r2SCAN+rVV10 predicts that a Cl atom (bonded to B) of intact adsorbed BCl3 on clean (10-10) surface of β-Si3N4 (coverage 0.76 per nm²) (remark: at best metastable, as a reacted form is lower; a bond of the surface opens) has a bond length Cl-B of 1.72 Å and a height above the adsorbate-free surface's top heavy atom of 2.8 Å.